Simulation summary

According to r2SCAN+rVV10, Sr2IrO5 (Pna21) has a net spin moment of 0.00 μB/atom.
According to DFT-r2SCAN, Y3TcO7 (Amm2) has a net spin moment of 0.00 μB/atom.
According to r2SCAN+rVV10, Th3B2C3 (P2/m, No. 10) has a net spin moment of 0.00 μB/atom.
According to DFT-r2SCAN, Ti3C2N (P-3m1) has a net spin moment of 0.00 μB/atom.
According to r2SCAN+U, MgMnF5 (C2/c, No. 15) has a net spin moment of 0.00 μB/atom.
At the DFT-r2SCAN level, FeCoAl2 (P4/mmm, No. 123) shows a net spin moment of 0.21 μB/atom.
At the MS2 level, RbZnBi (P6_3/mmc, No. 194) shows a net spin moment of 0.00 μB/atom.
According to r2SCANh, KCo2Se3 (P2_1/m, No. 11) has a net spin moment of 0.00 μB/atom.
According to DFT-r2SCAN, Lu3Ru (Pnma, No. 62) has a net spin moment of 0.00 μB/atom.
At the r2SCAN+rVV10 level, NaGeSbO5 (C2/c, No. 15) shows a net spin moment of 0.00 μB/atom.
At the DFT-r2SCAN level, Ca3Ga3N5 (P-1, No. 2) shows a net spin moment of 0.00 μB/atom.
At the r2SCAN+rVV10 level, ordered Sn0.125Ge0.875Te (Fm-3m, No. 225) shows a net spin moment of 0.00 μB/atom.
According to DFT-r2SCAN, HfCoGe (Pnma, No. 62) has a net spin moment of 0.31 μB/atom.
According to DFT-PBEsol, L11 NiCu (R-3m, No. 166) has a net spin moment of 0.00 μB/atom.
At the DFT-r2SCAN level, AlCr2S4 (Fd-3m, No. 227) (remark: the magnetic order is undecided) shows a net spin moment of 0.97 μB/atom.
According to r2SCAN+rVV10, Rb2LiNbSe4 (Fddd) has a net spin moment of 0.00 μB/atom.
According to r2SCAN+U, BaZnCoF7 (P2_1/c, No. 14) has a net spin moment of 0.00 μB/atom.
According to DFT-r2SCAN, cubic perovskite AgMgF3 (Pm-3m, No. 221) has a net spin moment of 0.00 μB/atom.
According to DFT-r2SCAN, MgCd2Se3 (Imm2, No. 44) has a net spin moment of 0.00 μB/atom.
According to DFT-r2SCAN, Cs2MnS2 (Ibam, No. 72) has a net spin moment of 0.00 μB/atom.
At the DFT-r2SCAN level, K3PO4 (Pnma, No. 62) shows a net spin moment of 0.00 μB/atom.
According to DFT-r2SCAN, Hf3AlN (Cmcm) has a net spin moment of 0.00 μB/atom.
According to DFT-r2SCAN, MgSn2O5 (Cmcm, No. 63) has a net spin moment of 0.00 μB/atom.
At the DFT-r2SCAN level, ZrAgZn (P63/mmc) shows a net spin moment of 0.00 μB/atom.
According to r2SCAN+rVV10, Cd3TeS2 (Cc) has a net spin moment of 0.00 μB/atom.
According to r2SCAN+rVV10, AgMg2GaTe4 (I-42m) has a net spin moment of 0.00 μB/atom.
At the r2SCAN+rVV10 level, Y2Ni2In (P4/mbm, No. 127) shows a net spin moment of 0.00 μB/atom.
At the DFT-r2SCAN level, KIrSe2 (P-3m1, No. 164) shows a net spin moment of 0.00 μB/atom.
At the DFT-r2SCAN level, Fe3Al2Ge (P6_3/mmc, No. 194) shows a net spin moment of 0.00 μB/atom.
At the DFT-PBEsol level, CaCoIn5 (P4/mmm) shows a net spin moment of 0.00 μB/atom.
At the r2SCANh level, LiSiBO4 (I-4, No. 82) shows a net spin moment of 0.00 μB/atom.
At the DFT-r2SCAN level, MnCo5Ga4 (P4/mmm) shows a net spin moment of 0.48 μB/atom.